Computed values

| Formula | Case | Theory | Remark | Infrared intensity per cell for polarization perpendicular to the surface [km/mol] |
|---|---|---|---|---|
| otherwise H-covered Si(001)-2×1 | band of the C-H stretch of CH bonded to C and Si (2 modes per cell) at the reacting site after the step C2H2(g) → C2H2* (at the two atoms of one dimer (bare Si and bare Si)), 2.4 nm² cell | rev-vdW-DF2 | not checked against measurements; the product may have lower forms | 15 |
| hydroxylated (101) face of α-cristobalite SiO2 with 4.9 OH nm⁻² present as single silanols | band of the Si-O stretch of OH bonded to Hf and Si (one mode per cell) at the reacting site before the step O-HfCl3* + H2O2 → O-HfCl2(OOH)* + HCl (earlier: HfCl4 binds at O-H and loses Cl as HCl), cell covering 1.6 square nanometres | DFT-PBEsol | not checked against measurements; less sure, as it couples to atoms that were held | 28 |
| (10-10) surface of AlN with one NH2 group bonded to each outermost aluminum and one hydrogen atom to each outermost nitrogen | band of the wag of NH2 bonded to Al and Hf (mixed with the twist of NH2 bonded to Al and Hf; one mode per cell) at the reacting site after the step N-H* + HfCl4 → N-HfCl3* + HCl, cell covering 0.9 square nanometres | rev-vdW-DF2 | not checked against measurements; the product may have lower forms | 39 |
| hydroxylated (001) surface of monoclinic HfO2 with 7.6 bridging OH groups per nm² | band of the O-H stretch of OH bonded to two Hf (the higher in wavenumber of 2 such; one mode per cell) at the reacting site after the step O-H* + O-MoO2Cl* → (O)2MoO2* + HCl (earlier: MoO2Cl2 binds at O-H and loses Cl as HCl), cell covering 1.1 square nanometres | r2SCAN+rVV10 | not checked against measurements; the product may have lower forms | 14 |
| pristine Ru(0001) slab | band of the C-H stretch of CH3 bonded to N (the highest in wavenumber of 7 such; 2 modes per cell) at the reacting site after the step Ta(NMe2)5 → Ta(NMe2)4* + NMe2*, cell covering 1.0 square nanometres | rev-vdW-DF2 | not checked against measurements; the product may have lower forms | 0.1 |
| (0001) surface of β-Si3N4 bearing 6.0 NH2 and 6.0 NH per square nanometer | band of the bend of NH bonded to Ru and Si (mixed with the bend of CH bonded to two C and Ru; the higher in wavenumber of 2 such; one mode per cell) at the reacting site after the step N-H* + Ru(EtCp)(dmpd) → N-Ru(EtCp)* + Hdmpd (dmpd = 2,4-dimethylpentadienyl), cell covering 1.5 square nanometres | DFT-PBEsol | not checked against measurements; the product may have lower forms | 17 |